| Crystal | Symmetry | System | Method | Specific surface energy [J m⁻²] |
|---|---|---|---|---|
| tetragonal ZrGa3 | No. 139 | (001) surface | DFT (r2SCAN) | 1.6 |
| AlB2-type YB2 | P6/mmm | (11-20) surface | DFT (PBE) | 2.0 |
| tetragonal Ba2MgGe2 | No. 127 | (110) surface | DFT (r2SCAN) | 0.5 |
| tetragonal Pd2B2O | No. 139 | (001) surface | DFT (PBE) | 1.1 |
| tetragonal RaNi2As2 | No. 139 | (102) surface, spin polarization neglected | DFT (r2SCAN) | 0.6 |
| tetragonal lutetium oxybromide (LuOBr) | No. 129 | (001) surface | r2SCAN+rVV10 | 0.1 |
| VCo | P4/mmm | (101) surface, no spin | DFT (PBE) | 2.4 |
| monoclinic Ba5Pd2H3 | No. 12 | (001) surface, alternative slab cut | DFT (r2SCAN) | 0.4 |
| orthorhombic YbPtZn | No. 62 | (100) surface | DFT (r2SCAN) | 1.2 |
| trigonal NaPa2As3 | No. 164 | (0001) surface, alternative slab cut | DFT (PBE) | 0.6 |
| tetragonal BaPtCd | No. 129 | (001) surface | DFT (r2SCAN) | 0.3 |
| tetragonal Y2Tc | No. 140 | (100) surface | DFT (PBE) | 1.0 |